Calculations on 2H-NbSe2 (P63/mmc) (+3% biaxial strain in the (0001) plane) with HSE06+D3(BJ) (remark: without LO-TO splitting) yield a highest optical phonon frequency at Γ of 301 1/cm. Calculations on PbPd7 (I4/mmm) with DFT-PBEsol (remark: without LO-TO splitting) yield a highest optical phonon frequency at Γ of 211 1/cm. With SevenNet-0 (machine-learned potential), we obtain for Sn3Pb3Se2Te4 (C2/m) (+3% biaxial strain in the (010) plane) (remark: without LO-TO splitting) a highest optical phonon frequency at Γ of 131 1/cm. Calculations on Cd3As2O8 (P-1) with DFT-PBEsol (remark: without LO-TO splitting) yield a highest optical phonon frequency at Γ of 809 1/cm. With PET-OMat-S (machine-learned potential), we obtain for isoferroplatinum (Pt3Fe) (+1.6% biaxial strain in the (001) plane, other dimensions held) (remark: not the ground state; without LO-TO splitting) a highest optical phonon frequency at Γ of 166 1/cm. With DFT-PBEsol, we obtain for Sn3Ge2C (I-4m2) (+1% uniaxial strain along [001]) (remark: without LO-TO splitting) a highest optical phonon frequency at Γ of 440 1/cm. With DFT-PBEsol, we obtain for Sc5Ru (C2/m) (remark: without LO-TO splitting) a highest optical phonon frequency at Γ of 268 1/cm. Calculations on Zn3PbSe4 (P-43m) with DFT-HSE06 (remark: without LO-TO splitting) yield a highest optical phonon frequency at Γ of 183 1/cm.